Calculated properties

We ran r2SCAN+rVV10 on the reaction Ru(acac)3 → Ru(acac)2* + acac* (Ru(acac)3 = tris(acetylacetonato)ruthenium) on bare Ru(0001) surface (1.57 nm² periodic slab model) and found that its lower limit on the imaginary-mode wavenumber at the TS is 81 cm^-1.
We ran r2SCAN+rVV10 on the reaction MoH2(C5H5)* + H2 → MoH3(C5H5)* + H* (with that H on an atom that held the fragment) on amorphous WO3 with 4.1 OH per nm² (a model of tungsten's native oxide), carrying the product of O-H* + MoCp2H2 → O-MoH2(C5H5)* + CpH (1.46 nm² periodic slab model) (remark: an unconfirmed saddle; one patch of a glass that a learned potential made) and found that its lower limit on the imaginary-mode wavenumber at the TS is 1189 cm^-1 and its zero-point correction to the activation energy measured from the separated reactants is 0.12 eV.
We ran r2SCAN+rVV10 on the reaction Mo(PhEt)2 → Mo(PhEt)* + PhEt (Mo(PhEt)2 = bis(ethylbenzene)molybdenum) on OH- and NH-terminated β-Si3N4(0001) (6.0 OH/nm², 6.0 NH/nm²) (1.50 nm² periodic slab model) (remark: the slab has a lower form) and found that its lower limit on the imaginary-mode wavenumber at the TS is 67 cm^-1.
We ran r2SCAN+rVV10 on the reaction O-H* + HfCp(NMe2)3 → O-Hf(C5H5)(NMe2)2* + HNMe2 (HfCp(NMe2)3 = (cyclopentadienyl)tris(dimethylamido)hafnium) on 4H-SiC(0001), with one OH on each top Si atom (0.98 nm² cell) (remark: on the hexagonally stacked one of this polytype's two terraces) and found that its lower limit on the imaginary-mode wavenumber at the TS is 525 cm^-1 and its zero-point correction to the activation energy measured from the separated reactants is -0.01 eV.
We ran r2SCAN+rVV10 on the reaction Ru(dmbd)(CO)2* + H2 → RuH(CO)2(dmbd·H)* on amorphous HfO2 with 6.7 OH per nm², carrying the product of Ru(dmbd)(CO)3 → Ru(dmbd)(CO)2* + CO (1.19 nm² cell) (remark: one patch of a glass that a learned potential made; the precursor's own reaction is doubtful) and found that its lower limit on the imaginary-mode wavenumber at the TS is 1105 cm^-1.
We ran r2SCAN+rVV10 on the reaction O-H* + Hf(MeCp)2Me(OMe) → O-Hf(MeCp)2(OMe)* + CH4 (Hf(MeCp)2Me(OMe) = methoxo(methyl)bis(methylcyclopentadienyl)hafnium) on α-cristobalite SiO2(101) with 4.9 single silanols per nm² (1.63 nm² cell) and found that its lower limit on the imaginary-mode wavenumber at the TS is 335 cm^-1.
We ran r2SCAN+rVV10 on the reaction Ru(Et-chd)* + H2 → Ru(H2)* + Et-chd (with the co-reactant's H-H bond parted) on amorphous Ta2O5 with 4.7 OH per nm², carrying the product of Ru(PhEt)(Et-chd) → RuC8H12* + C8H10* (and then C8H10 leaves to the gas) (1.27 nm² cell) (remark: one patch of a glass that a learned potential made; the precursor's own reaction is doubtful; the slab has a lower form) and found that its lower limit on the imaginary-mode wavenumber at the TS is 165 cm^-1 and its zero-point correction to the activation energy measured from the separated reactants is 0.12 eV.
We ran r2SCAN+rVV10 on the reaction C4H7O* + H2 → butanal + H* at a full inhibitor layer of butanal (bound by butanal → C4H7O* + ½ H2; 6.1 per nm²) on bare Co(0001) surface (1.47 nm² periodic slab model) (remark: the reference surface relaxed to a lower form; the surface rearranged as it relaxed) and found that its lower limit on the imaginary-mode wavenumber at the TS is 397 cm^-1 and its zero-point correction to the activation energy measured from the separated reactants is 0.10 eV.
We ran r2SCAN+rVV10 on the reaction Hf(MeCp)2Me2 → HfC13H17* + CH3* (Hf(MeCp)2Me2 = dimethylbis(methylcyclopentadienyl)hafnium) on a-MoO3 with 4.1 OH/nm² (Mo native oxide model) (1.46 nm² periodic slab model) (remark: its electronic state is in doubt; one patch of a glass that a learned potential made) and found that its lower limit on the imaginary-mode wavenumber at the TS is 593 cm^-1.